Simulation summary

1. Ga₄N₃As (space group P3m1): DFT (PBEsol) lowest q = 0 optical phonon frequency ν_opt (minus sign if imaginary) 49.08 cm-1